r2SCAN+rVV10 gives a wurtzite AlN(0001) film sandwiched between two Al(111) electrodes under short-circuit boundary conditions (12-cation-layer film, fcc Al electrodes strained to the film's lattice, monodomain, sharp interfaces) (remark: not checked against measurements) a lower principal strain of the electrode to fit the film (positive if tensile) of -2.9 % and a higher principal strain of the electrode to fit the film (positive if tensile) of -2.9 %.
r2SCAN+rVV10 predicts that a P42/nmc-phase ZrO2(100) slab between two Ta-terminated TaN(111) contacts held at the same potential (d = 8 cation planes, strain-clamped to the polar phase, pseudocubic (pc) setting, in-plane 4-fold axis along the polar phase's long axis, rock-salt TaN coherently strained to it, sharp single-domain model) (remark: not checked against measurements) has a lower principal strain of the electrode to fit the film (positive if tensile) of -2.2 % and a higher principal strain of the electrode to fit the film (positive if tensile) of -1.9 %.
r2SCAN+rVV10 predicts that a short-circuited VN(111)/Zn0.67Mg0.33O(0001)/VN(111) capacitor with a wurtzite film and V-terminated electrodes (8 cation layers thick, ordered alloy with zigzag minority-cation chains, rock-salt VN strained to match the film, single domain) (remark: not checked against measurements) has a lower principal strain of the electrode to fit the film (positive if tensile) of -3.2 % and a higher principal strain of the electrode to fit the film (positive if tensile) of -3.2 %.
r2SCAN+rVV10 gives an MFM capacitor at V = 0 (film: Pca21 Hf0.5Zr0.5O2 (001), both electrodes: TaN (111) with Ta termination) (10 cation layers, ordered alloy, rock-salt TaN strained to match the film, abrupt interfaces, single domain, polarization referenced to cubic fluorite) (remark: not checked against measurements) a lower principal strain of the electrode to fit the film (positive if tensile) of -2.6 % and a higher principal strain of the electrode to fit the film (positive if tensile) of -2.4 %.
r2SCAN+rVV10 predicts that a shorted capacitor of wurtzite Al0.75Y0.25N (0001) between Ta-ended TaC(111) electrodes (8 cation planes thick, ordered alloy with zigzag chains of the rarer cation, rock-salt TaC strained to fit the film, abrupt single-domain model) (remark: not checked against measurements) has a lower principal strain of the electrode to fit the film (positive if tensile) of 2.1 % and a higher principal strain of the electrode to fit the film (positive if tensile) of 6.2 %.
r2SCAN+rVV10 predicts that a tetragonal P42/nmc Hf0.5Zr0.5O2 (100) film sandwiched between Rh(110) electrodes under short-circuit conditions (8 cation planes thick, ordered alloy, clamped to the polar phase's lattice, pseudocubic indices, fourfold axis in the plane along the polar phase's long axis, fcc Rh strained to fit the film, abrupt single-domain model) (remark: not checked against measurements) has a lower principal strain of the electrode to fit the film (positive if tensile) of -2.3 % and a higher principal strain of the electrode to fit the film (positive if tensile) of -0.5 %.